Calculated properties

Calculations on La₃SrTe₆Y₂ (No. 12) with r2SCAN+rVV10 yield a 5d-projected electron count per La site in the occupied bands of 2.3, a 4f-projected electron count per La site in the occupied bands of 0.2, a DOS-weighted average of E − EF over occupied La 4f states of -2.04 eV, a 4d-projected electron count per Y site in the occupied bands of 2.2, a 5s-projected electron count per Te site in the occupied bands of 1.6 and a DOS-weighted average of E − EF over occupied Te 5s states of -12.46 eV. Calculations on LaNi₄Sr (No. 216) with r2SCAN meta-GGA yield a 5d-projected electron count per La site in the occupied bands of 2.8, a DOS-weighted average of E − EF over occupied La 5d states of -2.49 eV, a 4f-projected electron count per La site in the occupied bands of 0.3, a DOS-weighted average of E − EF over occupied La 4f states of -1.71 eV, a 3d-projected electron count per Ni site in the occupied bands of 8.9 and a DOS-weighted average of E − EF over occupied Ni 3d states of -1.68 eV. Calculations on AsCe₂Te₃ (No. 115) with r2SCAN+rVV10 yield a 5d-projected electron count per Ce site in the occupied bands of 2.1, a 4f-projected electron count per Ce site in the occupied bands of 1.2, a DOS-weighted average of E − EF over occupied Ce 4f states of -0.52 eV, a 4s-projected electron count per As site in the occupied bands of 1.8, a DOS-weighted average of E − EF over occupied As 4s states of -10.51 eV and a 4p-projected electron count per As site in the occupied bands of 3.5. With r2SCAN+rVV10, we obtain for HgUI4 (C2/c) a 5d-projected electron count per Hg site in the occupied bands of 10, a centroid of the occupied Hg 5d PDOS (E_VBM = 0) of -5.11 eV, a 6d-projected electron count per U site in the occupied bands of 2.4, a 5f-projected electron count per U site in the occupied bands of 2.9, a centroid of the occupied U 5f PDOS (E_VBM = 0) of -1.28 eV and a 5p-projected electron count per I site in the occupied bands of 5.1. Calculations on AuMg₅Zn₂ (No. 140) with r2SCAN meta-GGA yield a 5d-projected electron count per Au site in the occupied bands of 9.8, a DOS-weighted average of E − EF over occupied Au 5d states of -5.09 eV, a 3d-projected electron count per Zn site in the occupied bands of 10 and a DOS-weighted average of E − EF over occupied Zn 3d states of -7.76 eV. With r2SCAN+rVV10, we obtain for Br₃ITl (No. 2) a 6s-projected electron count per Tl site in the occupied bands of 2.0, a centroid of the occupied Tl 6s PDOS (E_VBM = 0) of -3.54 eV, a 6p-projected electron count per Tl site in the occupied bands of 0.8, a 5p-projected electron count per I site in the occupied bands of 4.4, a centroid of the occupied I 5p PDOS (E_VBM = 0) of -3.32 eV and a 4p-projected electron count per Br site in the occupied bands of 5.3. Calculations on CrI₁₂Zr₆ (No. 148) with r2SCAN+rVV10 yield a 3d-projected electron count per Cr site in the occupied bands of 5.1, a centroid of the occupied Cr 3d PDOS (E_VBM = 0) of -0.95 eV, a 4d-projected electron count per Zr site in the occupied bands of 3.0, a centroid of the occupied Zr 4d PDOS (E_VBM = 0) of -1.95 eV, a 5p-projected electron count per I site in the occupied bands of 5.3 and a centroid of the occupied I 5p PDOS (E_VBM = 0) of -3.19 eV. With r2SCAN+rVV10, we obtain for Tl3Ce2NpS6 (C2/m) a 6d-projected electron count per Np site in the occupied bands of 1.9, a 5f-projected electron count per Np site in the occupied bands of 4.2, a centroid of the occupied Np 5f PDOS (E_VBM = 0) of -0.84 eV, a 3p-projected electron count per S site in the occupied bands of 4.6 and a centroid of the occupied S 3p PDOS (E_VBM = 0) of -3.30 eV. Calculations on K₂O₆PuRb₃ (No. 12) with r2SCAN+U yield a 4p-projected electron count per Rb site in the occupied bands of 5.9, a centroid of the occupied Rb 4p PDOS (E_VBM = 0) of -9.98 eV, a 3p-projected electron count per K site in the occupied bands of 6.0, a centroid of the occupied K 3p PDOS (E_VBM = 0) of -11.89 eV, a 6d-projected electron count per Pu site in the occupied bands of 1.7 and a centroid of the occupied Pu 6d PDOS (E_VBM = 0) of -2.41 eV. With r2SCAN meta-GGA, we obtain for Rh₃Ru (No. 123) a 4d-projected electron count per Ru site in the occupied bands of 7.1, a DOS-weighted average of E − EF over occupied Ru 4d states of -3.17 eV, a 4d-projected electron count per Rh site in the occupied bands of 8.1 and a DOS-weighted average of E − EF over occupied Rh 4d states of -3.15 eV. With r2SCAN meta-GGA, we obtain for Ag₂BiSe₄Y (No. 10) a 4p-projected electron count per Se site in the occupied bands of 4.8 and a centroid of the occupied Se 4p PDOS (E_VBM = 0) of -2.89 eV. Calculations on PSeY₂ (No. 59) with r2SCAN meta-GGA yield a 4d-projected electron count per Y site in the occupied bands of 2.1, a 3p-projected electron count per P site in the occupied bands of 4.0, a DOS-weighted average of E − EF over occupied P 3p states of -3.41 eV, a 4p-projected electron count per Se site in the occupied bands of 4.7 and a DOS-weighted average of E − EF over occupied Se 4p states of -4.89 eV. With r2SCAN meta-GGA, we obtain for Ca₃In₂La (No. 26) a 5p-projected electron count per In site in the occupied bands of 3.2 and a DOS-weighted average of E − EF over occupied In 5p states of -1.05 eV. With r2SCAN meta-GGA, we obtain for Ca₂Cu₃Ga₄Si (No. 115) a 3d-projected electron count per Cu site in the occupied bands of 9.7, a DOS-weighted average of E − EF over occupied Cu 3d states of -3.37 eV, a 4s-projected electron count per Ga site in the occupied bands of 1.3, a DOS-weighted average of E − EF over occupied Ga 4s states of -6.45 eV, a 4p-projected electron count per Ga site in the occupied bands of 2.6 and a DOS-weighted average of E − EF over occupied Ga 4p states of -2.98 eV. Calculations on O₆PuU₂ (No. 71) with r2SCAN+U yield a 5f-projected electron count per Pu site in the occupied bands of 4.8, a centroid of the occupied Pu 5f PDOS (E_VBM = 0) of -2.53 eV, a 2p-projected electron count per O site in the occupied bands of 4.7 and a centroid of the occupied O 2p PDOS (E_VBM = 0) of -4.16 eV. Calculations on AlHf₃Zn₃ (No. 44) with r2SCAN meta-GGA yield a 5d-projected electron count per Hf site in the occupied bands of 3.4, a DOS-weighted average of E − EF over occupied Hf 5d states of -1.80 eV, a 3d-projected electron count per Zn site in the occupied bands of 9.9, a DOS-weighted average of E − EF over occupied Zn 3d states of -7.37 eV, a 3p-projected electron count per Al site in the occupied bands of 2.8 and a DOS-weighted average of E − EF over occupied Al 3p states of -3.03 eV.